Q: What does PW6B95-D3(BJ)//ωB97X-D3(BJ) give for the product complex of the gas-phase ligand exchange TiH2F2 + SiH4 → TiH3F + SiH3F (singlet) (remark: not checked against measurements)?
A: The 298 K enthalpy referenced to the isolated reactants is 51.3 kJ/mol.

Q: What does r2SCAN+rVV10 on rescaled PBEsol geometries give for the (501) surface of Pt [Fm-3m] (unreconstructed, vicinal to (100)) (remark: not checked against measurements)?
A: The surface energy is 2.45 J/m^2.
Experimentally, Pt (Fm-3m) has a mean surface energy of 2.28 J/m² (solid at melting point).

Q: What does r2SCAN ΔSCF on HSE06 geometries give for a Zn atom (bonded to 3 O at 1.94 to 2.05 Å and 1 N at 2.21 Å; bonded to the added N; 0.3 Å into the amorphous InGaZn4O7 from the interface) at an O vacancy with 2 N in place of 2 O beside it (charge +5; spin moment 1 μB; 0.9 Å into the amorphous Al2O3 from the interface) in a stack of amorphous Al2O3 on amorphous InGaZn4O7 (remark: atoms' shifts narrowly missed their lab check; one small model of the interface; the mean of any spin-split line; includes a wider rearrangement of the stack; atoms move off their sites)?
A: The EB − ⟨EB⟩ for Zn 2p (average taken inside the amorphous InGaZn₄O₇ without the defect) is 1.64 eV.

Task: estimate the HSE06 result for substitutional nitrogen (N_O) near the interface in an amorphous HfO₂-on-SiO₂ stack, both layers amorphous (0.7 Å into the amorphous HfO2 from interface 1, at a site bonded to 1 Hf + 1 Si) (remark: one site in one model; this method missed its lab check).
Answer: U_eff (q = 0) -0.10 eV

Task: estimate the HSE06 result for interstitial carbon in monoclinic ZrO₂ (net spin 0 μB at charge 0 and 1 μB at charge -1, in a metastable form at charge 0) (remark: one charge is never the lowest (negative U); from an extrapolated curve; such barriers missed their lab check, and real ones can be far lower).
Answer: classical electron capture barrier at charge 0 from the configuration coordinate diagram 0.01 eV

Task: estimate the RPBE result for interphase-boundary diffusion of Ti along coincidence-matched Cu(111)/β-Si₃N₄(0001) (matched at 9:1 surface cells, rotated by 0°, Si3N4 strained by -0.3% and -0.3%) (remark: the same calculation in r2SCAN missed its lab check; an idealized interface).
Answer: E_segr vs the solute in its ground-state site in bulk Cu (<0 = bound) -0.87 eV

Task: estimate the TASK result for a regular As-As bond with added S near the interface of Al₂O₃ on As-terminated In₀.₅Ga₀.₅As(001) (1.2 Å into the In0.5Ga0.5As from interface 1, the upper As-terminated (001) face of In0.5Ga0.5As against Al2O3) (remark: one site in one model; the passivant doesn't stay bonded at the defect; includes a wider rearrangement of the stack; the same calculation in HSE06 missed its lab check).
Answer: energy of the +1/0 transition level relative to the valence-band edge of In₀.₅Ga₀.₅As 0.14 eV and energy of the 0/-2 transition level relative to the valence-band edge of In₀.₅Ga₀.₅As 0.76 eV

Q: What does LC-ωPBE-D3(BJ)/SMD//B3LYP-D4 give for the aqueous cleavage of the Si-N bond of SiF3-NHSiH3 (a cluster model of silicon nitride) by HF2⁻ (2 further explicit waters, etchant at 1 mol/L, associative path) (remark: this method missed its lab check)?
A: The free energy of the pre-reaction complex with respect to the isolated reactants at 25 °C is 22.8 kJ/mol, the ΔG at 25 °C from the separated reactants to the first transition state (Si–F bond formation with hydrogen transfer) is 26.3 kJ/mol, the ΔG(INT1, adduct) at 25 °C relative to separated reactants is -17.7 kJ/mol, the Gibbs free energy of the second intermediate (adduct) relative to the separated reactants at 25 °C is -1.6 kJ/mol, the Gibbs energy of the third reaction intermediate (adduct) minus the summed Gibbs energies of the individual reactants at 25 °C is -56.4 kJ/mol and the G_rel of the 4th TS (Si–N bond-breaking step, 25 °C, separated reactants as reference) is -22.0 kJ/mol.

Task: estimate the ωB97M-V/SMD//B3LYP-D4 result for the first transition state in the aqueous cleavage of the Si-O bond of Si(OSiH3)(OH)2-OH (a cluster model of SiO2) by water (3 further explicit waters, in pure water, associative path; at this point: Si-O forms).
Answer: Wiberg bond order (WBO) of the silicon–oxygen bond to the leaving group 0.71, net atomic charge of the silicon centre from intrinsic atomic orbitals 1.90 e, q_IAO(leaving O) -0.88 e and Wiberg bond order of the Si–O bond being formed 0.23

Task: estimate the r2SCAN with semicore states result for an In atom (bonded to 5 O at 2.07 to 2.39 Å) in amorphous ternary oxide containing indium and gallium in a mole ratio of 1 to 2 (defect-free, quenched sample 4) (remark: such values missed their lab check, which had only other elements; a learned potential made the glass; the sign means little, as η is near 1).
Answer: ¹¹⁵In C_Q 135 MHz

Task: estimate the ωB97M-V/C-PCM//B3LYP-D4 result for H₂O₂-mediated oxidation of the SiGe model compound SiH(GeH₃)(OH)–H at the Si–H bond in water (3 further explicit waters, etchant at 1 mol/L, multistep oxidation) (remark: this method missed its lab check; in ωB97M-V/SMD it lies below a neighboring minimum, so is no barrier from that side).
Answer: free energy of TS1 with respect to the isolated reactants at 25 °C (Si–O formation with 2 H transfers) 83.3 kJ/mol

Task: estimate the PBEsol on rescaled r2SCAN geometries result for a freestanding 1.14 nm thick membrane with (110) surface orientation, made of Cu [Fm3̄m] (9 atomic layers, with 5.5 Cl atoms/nm² adsorbed in an ordered layer on the top face, 300 K, current along [001]) (remark: not checked against measurements).
Answer: G_ball/W (ΔEF = -0.2 eV) 10.8 G₀/nm, G_ball/W (ΔEF = -0.1 eV) 11.0 G₀/nm, G_ball/W (ΔEF = +0.1 eV) 11.8 G₀/nm and G_ball/W (ΔEF = +0.2 eV) 11.6 G₀/nm

Task: estimate the r2SCAN result for Cl on C's site next to Mg on Si's site in 4H-SiC [P63mc] (4H polytype, charge +1, on the C site with 4 Si at 1.89 Å and the Si site with 4 C at 1.89 to 1.90 Å).
Answer: mean Bader charge on 3 C atoms at 2.5 Å from the defect centre -2.75 e, mean Bader charge on 2 Si atoms at 2.8 Å from the defect centre 2.71 e, Bader charge of one Si atom 2.9 Å from the defect center 2.72 e, Bader charge of one C atom 3.3 Å from the defect center -2.74 e, mean Bader charge on 2 Si atoms at 3.6 Å from the defect centre 2.75 e and Bader charge of one Si atom 3.7 Å from the defect center 2.73 e

Q: What does r2SCAN ΔSCF on r2SCAN+rVV10 geometries give for a C atom (in C5HF6O2; bonded to O and 2 C, and to N of the surface; one of 2 alike) of reacted hexafluoroacetylacetone (enol) (split into C5HF6O2 (on N and Si) and H (on N)) on bare β-Si₃N₄ (0001) surface (coverage 0.67 per nm²) (remark: not checked against measurements; the surface is metastable, as it has a lower form; other products may be lower)?
A: The core-level C 1s binding-energy shift (relative to C bonded to O and 2 C in gaseous Hhfac, a mean over 2 such atoms) is -0.71 eV, the initial-state part of the C 1s shift (relative to C bonded to O and 2 C in gaseous Hhfac, a mean over 2 such atoms) is 0.71 eV and the final-state (screening) part of the C 1s shift (relative to C bonded to O and 2 C in gaseous Hhfac, a mean over 2 such atoms) is -1.42 eV.

Q: What does harmonic transition-state theory on optB88-vdW//rev-vdW-DF2 give for the Al(CH₃O)I₂* → Al(CH₃O)I* + I* step on Al-terminated D0₂₃-ZrAl₃(110) (remark: the same calculation in rev-vdW-DF2 missed its lab check on barriers)?
A: The base-10 logarithm of the forward reaction rate constant in s⁻¹ at 200 °C is 11.8, the base-10 logarithm of the forward reaction rate constant in s⁻¹ at 300 °C is 11.9, the base-10 logarithm of the forward reaction rate constant in s⁻¹ at 400 °C is 12.0, the log10 of the reverse rate coefficient in s⁻¹ per surface site at 300 °C, for unit coverages of the reacting species is 11.9 and the log10 of the reactive sticking probability at 300 °C is 0.0.

Task: estimate the r2SCAN + T-matrix result for a substitutional cobalt impurity at the boron site in zinc blende BP [F4̄3m] (charge +1, 1 unpaired electron) (remark: not checked against measurements; leaves out scattering by the defect's spin or reorientation; rough, as its spin state depends on the k-points).
Answer: frequency of the lowest phonon-scattering resonance, sharp or broad, determined from scattering phase shifts 3.3 THz